Computed values

compound & symmetry & system & functional & result \\
\hline
lithium calcium germanate (Li$_2$CaGeO$_4$) & I$\bar{4}$2m & (100) face & DFT (r2SCAN) & surface energy 1.15 J/m² \\
GaNb$_7$O$_{12}$ & P$\bar{1}$ & - & DFT (r2SCAN) & calculated band gap 0.66 eV \\